Computed values

Within rVV10, BiSe2 in P-1 (remark: doubtful) is found to have an electron effective mass m* of 0.13 mₑ.
Within HSE06+D3(BJ), PtSn2S6 in No. 12 (pressurized to 6 GPa) is found to have an electron effective mass m* of 0.36 mₑ.
Within DFT-PBEsol, Mg2Mn2S3Se in Cm is found to have an electron effective mass m* of 1.33 mₑ.
Within rSCAN, CsCl-type SrO (pressurized to 15 GPa) is found to have an electron effective mass m* of 0.47 mₑ. In experiments on SrO (Fm-3m) at ambient pressure, the electron mass is 0.77 m_e (polaron, Hall mobility).
CaSbNO2 in No. 140 was studied in LAK, where its electron effective mass m* equals 0.26 mₑ.
Within r2SCAN+rVV10, FeCuBr2I2 in No. 1 ((001) in-plane biaxial strain of +1%) is found to have an electron effective mass m* of 4.57 mₑ.
CuCs5As2 in No. 166 was studied in DFT-PBEsol, where its electron effective mass m* equals 0.42 mₑ.
CrP2 in No. 194 was studied in DFT-r2SCAN, where its electron effective mass m* equals 0.65 mₑ.
Within DFT-r2SCAN, InGa3S4 in R3m is found to have an electron effective mass m* of 0.22 mₑ.
CdTiN2 in P3m1 (on the lattice of ZnTiN2) was studied in TASK, where its electron effective mass m* equals 0.99 mₑ.
Pb3MgS4 in No. 12 ((001) biaxial strain, ε∥ = +2%, ε⊥ = 0) was studied in DFT-HSE06, where its electron effective mass m* equals 0.27 mₑ.
Within DFT-HSE06, CdLiSeH in No. 166 (using the LiZnSeH cell parameters) is found to have an electron effective mass m* of 0.40 mₑ.
LiYO2 in No. 194 was studied in SCAN, where its electron effective mass m* equals 0.53 mₑ.
Within DFT-HSE06, RhLiCs2F6 in No. 164 (-2% [11-20] uniaxial strain) (remark: doubtful) is found to have an electron effective mass m* of 5.94 mₑ.
Ag2NaPS4 in No. 121 was studied in DFT-PBEsol, where its electron effective mass m* equals 0.24 mₑ.
Within mBJ, Al2InScN4 in No. 12 is found to have an electron effective mass m* of 0.71 mₑ.